When C4 Ge3 Si1 (space group Pm) is calculated with DFT (PBEsol), the density of states N(E) averaged over approximately E_F ± 0.2 eV is 0.204 states/eV per atom. When S1 Si1 Y2 (space group R-3m) is calculated with r²SCAN+SOC, the density of states N(E) averaged over approximately E_F ± 0.2 eV is 0.232 states/eV per atom and the mean magnitude of the group velocity on the Fermi surface is 4.717 10⁵ m/s. We ran PBEsol+SOC on Mg1 Ru2 Ti1 (space group P4/mmm) (on the lattice of MgVRu2) and found that its density of states N(E) averaged over approximately E_F ± 0.2 eV is 0.963 states/eV per atom and its mean magnitude of the group velocity on the Fermi surface is 3.742 10⁵ m/s. When CuAs (space group P-3m1) is calculated with SCAN, the density of states N(E) averaged over approximately E_F ± 0.2 eV is 0.364 states/eV per atom and the mean magnitude of the group velocity on the Fermi surface is 7.783 10⁵ m/s. When Ag2 Ga1 Sr1 (space group R-3m) (-1.6% uniaxial strain along [1-100]) is calculated with DFT (r2SCAN), the density of states N(E) averaged over approximately E_F ± 0.2 eV is 0.467 states/eV per atom, the mean magnitude of the group velocity on the Fermi surface is 7.063 10⁵ m/s, the strain energy is 1.755 meV per atom and the uniaxial stress (+ tensile, − compressive) is -1.322 GPa. When Eu1 Pt1 Si1 Sn2 (space group I4mm) is calculated with PBEsol+U+SOC, the density of states N(E) averaged over approximately E_F ± 0.2 eV is 0.268 states/eV per atom, the maximum atom-resolved spin moment is 6.700 μ_B and the magnitude of the largest atomic orbital magnetic moment is 0.029 μ_B. When La2Rh6BC (space group Fm-3m) is calculated with hybrid DFT (HSE06), the density of states N(E) averaged over approximately E_F ± 0.2 eV is 0.293 states/eV per atom. When Ta (space group Im-3m) (+6.75% shear strain between [110] and [001]) is calculated with LAK, the density of states N(E) averaged over approximately E_F ± 0.2 eV is 1.329 states/eV per atom, the mean magnitude of the group velocity on the Fermi surface is 5.542 10⁵ m/s, the unscreened plasma energy averaged over polarisation directions is 8.108 eV, the ρ_0λ averaged over transport directions is 4.711 10⁻¹⁶ Ω m², the strain energy is 22.70 meV per atom and the shear stress σ_s is 5.159 GPa. In experiments on unstrained Ta (Im-3m), the plasma energy is 6.2 eV. When AgTaNb2W4 (space group C2/m) is calculated with DFT (PBEsol), the density of states N(E) averaged over approximately E_F ± 0.2 eV is 0.759 states/eV per atom, the VRH shear modulus G is 92.59 GPa, the aggregate Young's modulus Y (VRH) is 246.8 GPa, the VRH Poisson's ratio is 0.333, the polycrystalline P-wave velocity is 4.913 km/s and the shear sound speed (polycrystalline) is 2.460 km/s. We ran DFT (r2SCAN) on In3 Zn1 (space group Pm-3m) (remark: doubtful) and found that its density of states N(E) averaged over approximately E_F ± 0.2 eV is 0.374 states/eV per atom and its mean magnitude of the group velocity on the Fermi surface is 15.64 10⁵ m/s. When Al1 Co2 Si1 (space group Fm-3m) is calculated with TPSS, the density of states N(E) averaged over approximately E_F ± 0.2 eV is 0.283 states/eV per atom, the mean magnitude of the group velocity on the Fermi surface is 6.249 10⁵ m/s, the spin polarization near the Fermi level is 62.96 % and the maximum atom-resolved spin moment is 0.624 μ_B. We ran DFT (PBEsol) on TiNbMo2 (space group Fm-3m) and found that its density of states N(E) averaged over approximately E_F ± 0.2 eV is 1.092 states/eV per atom and its mean magnitude of the group velocity on the Fermi surface is 5.129 10⁵ m/s. When MgLa2N2 (space group I4/mmm) is calculated with hybrid DFT (HSE06), the density of states N(E) averaged over approximately E_F ± 0.2 eV is 0.277 states/eV per atom. When Al2 N2 Zr1 (space group R-3m) is calculated with HSE06+D3(BJ), the density of states N(E) averaged over approximately E_F ± 0.2 eV is 0.191 states/eV per atom. We ran DFT (r2SCAN) on Hf7 Ir1 (space group I4/mmm) and found that its density of states N(E) averaged over approximately E_F ± 0.2 eV is 1.149 states/eV per atom. We ran DFT (r2SCAN) on C2 Cr2 Nb1 (space group R-3m) (+1.5% uniaxial strain along [1-100]) and found that its density of states N(E) averaged over approximately E_F ± 0.2 eV is 0.915 states/eV per atom and its strain energy is 2.663 meV per atom. When S2 Te2 V1 W1 (space group P3m1) (on the lattice of NbWS2Te2) is calculated with BEEF-vdW, the density of states N(E) averaged over approximately E_F ± 0.2 eV is 0.381 states/eV per atom, the spin polarization near the Fermi level is -51.48 % and the maximum atom-resolved spin moment is 0.857 μ_B. When Mg1 Ni2 Si2 Y1 (space group P-3m1) is calculated with DFT (LDA), the density of states N(E) averaged over approximately E_F ± 0.2 eV is 0.496 states/eV per atom. When Al3 Rh1 (space group P4/nmm) is calculated with r²SCAN-L, the density of states N(E) averaged over approximately E_F ± 0.2 eV is 0.430 states/eV per atom. We ran TM on CdCuOS (space group P4/nmm) (-1.5% biaxial strain in the (100) plane) and found that its density of states N(E) averaged over approximately E_F ± 0.2 eV is 0.256 states/eV per atom. We ran DFT (LDA) on CaRhNiSi2 (space group I-4m2) and found that its density of states N(E) averaged over approximately E_F ± 0.2 eV is 0.549 states/eV per atom. When YCo2P2 (space group I4/mmm) is calculated with AM05, the density of states N(E) averaged over approximately E_F ± 0.2 eV is 0.533 states/eV per atom, the spin polarization near the Fermi level is -15.24 % and the maximum atom-resolved spin moment is 0.600 μ_B. We ran hybrid DFT (HSE06) on H3 Ni1 Zn1 (space group Pm-3m) and found that its density of states N(E) averaged over approximately E_F ± 0.2 eV is 0.136 states/eV per atom. We ran hybrid DFT (HSE06) on Pd1 Ti1 Zr1 (space group I4mm) and found that its density of states N(E) averaged over approximately E_F ± 0.2 eV is 0.638 states/eV per atom and its mean magnitude of the group velocity on the Fermi surface is 4.275 10⁵ m/s.